Simulation summary

We ran GGA-PBEsol on ordered In0.5Al0.5N in P3m1, trigonal and found that its bulk modulus is 162 GPa.
We ran PET-OMat-S (machine-learned potential) on ordered In0.25Ga0.5Al0.25Sb in Pmm2, orthorhombic and found that its bulk modulus is 42 GPa.
We ran GGA-PBEsol on 2H-Si0.5Ge0.5 and found that its bulk modulus is 81 GPa.
We ran MACE-MPA-0+D3(BJ) (machine-learned potential) on ordered In0.5Ga0.5S0.5Se0.5 in R3m, rhombohedral and found that its bulk modulus is 26 GPa.
We ran LDA on CSi7 in P-43m, cubic and found that its bulk modulus is 114 GPa.
When As2RuZn in R3m, rhombohedral is calculated with MACE-MPA-0 (machine-learned potential), the bulk modulus is 64 GPa.
We ran GGA-PBE on cubic PbHfO3 in Pm-3m (started as Pmmm) and found that its bulk modulus is 166 GPa. When PbHfO3 (orthorhombic perovskite, Pbam) is measured, the bulk modulus is 142 GPa.
We ran MACE-MPA-0 (machine-learned potential) on W (wolfram) and found that its bulk modulus is 368 GPa. When it is measured, the bulk modulus is 311 GPa (bcc, single crystal, 300 K, adiabatic).
When Hf3NbO8 in P2/m, monoclinic is calculated with PET-OMat-S (machine-learned potential), the bulk modulus is 207 GPa.
We ran GGA-PBEsol on GaAlO3 in R-3 and found that its bulk modulus is 230 GPa.
We ran LDA on Zn2SeTe in P3m1 and found that its bulk modulus is 63 GPa.
We ran rev-vdW-DF2 on Janus SnSSe in P3m1 and found that its bulk modulus is 33 GPa.